* quartz-type BAsO4 (space group P3121), holes: HSE06 + SOC (remark: The holes are so heavy that they may hop rather than move in bands, which the calculation assumes) Seebeck coefficient at 600 K (doping 1e+18 per cm³) 858 μV/K, Seebeck coefficient at 600 K (doping 1e+19 per cm³) 659 μV/K, Seebeck coefficient at 600 K (doping 1e+20 per cm³) 461 μV/K, Seebeck coefficient at 600 K (doping 1e+21 per cm³) 262 μV/K
* ScNbPt2Sn2 (space group Pmn21, No. 31), electrons in the conduction band: HSE06 + SOC highest power factor over relaxation time (300 K) 7.6 ×10¹⁰ W/(m K² s), highest power factor over relaxation time (600 K) 25 ×10¹⁰ W/(m K² s), highest power factor over relaxation time (900 K) 43 ×10¹⁰ W/(m K² s)